Computed values

Q: What does transition-state theory on RPBE with r2SCAN+rVV10's prefactor give for a Ni adatom on Cu(110) (remark: the same calculation in r2SCAN+rVV10 missed its lab check on barriers)?
A: The site-to-site jump frequency per path along the second-easiest direction at 25 °C is 1.9e-12 s⁻¹, the site-to-site jump frequency per path along the second-easiest direction at 100 °C is 1.5e-07 s⁻¹, the site-to-site jump frequency per path along the second-easiest direction at 250 °C is 0.056 s⁻¹ and the site-to-site jump frequency per path along the second-easiest direction at 400 °C is 69 s⁻¹.

Q: What does PBE0-D3(BJ)//ωB97X-D3(BJ) give for the product complex of the gas-phase ligand exchange InH2(CH3) + AlH3 → InH3 + AlH2(CH3) (singlet) (remark: not checked against measurements)?
A: The ΔH(298 K) relative to separated reactants is -147.9 kJ mol⁻¹.

Q: What does DFT-PBEsol give for Ru occupying Al sites at the coincidence-lattice interface of NiAl(110) against Si-terminated SiC(111) of the 3C polytype (one solute atom per 1.16 nm², with SiC strained 1.4% and -0.6% to fit a 10:14 surface-cell match at 10.9° rotation) (remark: not checked against measurements; an idealized interface, with no sites tried inside the SiC)?
A: The ΔE_seg for the lowest-energy segregation site, bulk NiAl substitutional reference (negative = attractive) is -0.78 eV.

Task: estimate the DFT-PBEsol result for the band of the Si-Si stretch of SiH2 bonded to two Si (mixed with the Si-Si stretch of SiH3 bonded to Si; one mode per cell) at the reacting site after the step Si2H6(g) → Si2H5* + H* (at two neighbouring top atoms (bare Si and bare Si)) on otherwise H-covered Si(111) (1.2 nm² cell) (remark: the product may have lower forms).
Answer: average interatomic distance in the bonds that stretch 2.350 Å

Task: estimate the PBE0-D3(BJ)//ωB97X-D3(BJ) result for the gas-phase dissociative ionization e⁻ + IrCp(NCMe) → Ir(NCMe)⁺ + Cp + 2 e⁻ (NCMe: acetonitrile) (remark: not checked against measurements).
Answer: 0 K thermochemical limit for the reaction 11.63 eV

Task: estimate the RPBE ΔSCF on r2SCAN+rVV10 geometries result for a Cl atom (in Cl4Ta; bonded to Ta, and to Mo of the surface) of reacted TaCl5 (split into Cl4Ta (on Mo and O) and Cl (on Mo)) on Mo(110), with half a layer of O in threefold hollows (2×1) (coverage 0.89 per nm²) (remark: not checked against measurements; other products may be lower).
Answer: ΔEB(Cl 2p3/2) + Φ(adsorbate-free surface), relative to the average over 5 Cl bonded to Ta in gaseous TaCl5 -1.98 eV

Task: estimate the r2SCAN-D4/SMD//B3LYP-D4 result for the aqueous cleavage of the Si-O bond of SiF-O at a corner of the prism Si6O9, on the edge between its two triangles, whose other corners bear H (a cluster model of SiO2) by water (helped by H3PO4) (3 further explicit waters, etchant at 1 mol/L, associative path) (remark: this method missed its lab check; the change with temperature is unreliable).
Answer: per-bond log10 TST rate (rate in s⁻¹) for 1 M etchant at T = 80 °C 2.4 and per-bond log10 TST rate (rate in s⁻¹) for 1 M etchant at T = 160 °C 2.3

Task: estimate the r2SCAN+rVV10 result for Ge(111), H-capped at every top Ge atom, with F in place of 0.8 H per nm² (1.25 nm² surface cell) (remark: this method missed its lab check on level shifts).
Answer: ΔV_vac relative to the unmodified surface, referenced to the bulk-like potential in the slab interior 0.31 eV